GW (G₀W₀@r²SCAN) gives SrW2O6 (space group No. 12) a theoretical E_gap of 1.69 eV.
HSE gives LiAgPdF6 (space group No. 163) a theoretical E_gap of 2.17 eV.